Computed values

TASK gives hydrogen interstitial close to the amorphous Al2O3/amorphous InGa3Zn2O8 interface (on the a-InGa3Zn2O8 side, 4.0 Å from interface 1, bonds: 1 O at charge +1, 1 Ga and 1 Zn at charge -1) (remark: one site in one model; a metastable level in HSE06; the glass itself may hold the carrier; includes a wider rearrangement of the stack; the same calculation in HSE06 missed its lab check) a thermodynamic transition level ε(0/-1) relative to the valence band maximum of amorphous InGa3Zn2O8 of 0.02 eV.
HISS gives V_O with added H near the a-HfO2/a-InGa3Zn2O8 interface (5.8 Å into the a-HfO2 from interface 1) (remark: one site in one model; one charge is only metastable; the passivant doesn't stay bonded at the defect; the same calculation in HSE06 missed its lab check) a thermodynamic transition level ε(+3/+1) relative to the valence band maximum of amorphous InGa3Zn2O8 of 4.02 eV.